Crystal & Symmetry & Case & Method & Remark & Result \\
\hline
zinc-blende GaAs & F-43m & K on Ga's site & HSE06 & a further charge may be stable & max. stable charge state q 0.00 e; lowest stable charge state q -2 e \\
alpha-quartz silica & - & Pt atom occupying a Si lattice site & r2SCAN with HSE06 band edges & a charge may not be stable; a further charge may be stable; the carriers may be the host's own & max. stable charge state q 2 e \\
zinc-blende InAs & F-43m & interstitial N & r2SCAN+rVV10 with HSE06 band edges & a lower state may be missing; this method missed its lab check & max. stable charge state q 1 e; lowest stable charge state q 0.00 e \\
tetragonal zirconia & - & Sb atom occupying a Zr lattice site & DD-RSH-CAM & this method missed its lab check & max. stable charge state q 1 e; lowest stable charge state q -1 e \\